crystal	symmetry	system	functional	density of states N(E) averaged over approximately E_F ± 0.4 eV [states/eV per atom]
YNiGa	Pnma	neutral Ga vacancy, 24-atom cell	DFT (PBEsol)	0.705
Sn3Ge2Si7	Cm	Al on the Sn site (Al_Sn) (next to 3 Si and 1 Sn), Al doping level: 11.1%	DFT (PBEsol)	0.083
Y5Ir4Pd	P4/mmm	neutral Ir vacancy defect (Vac_Ir) (site 1 of 2), supercell of 40 atoms	MS-PBEl	0.514
Mg3Pt3Al2	P63/mcm	neutral Mg-on-Pt antisite defect (Mg_Pt), supercell of 32 atoms	DFT (PBEsol)	0.328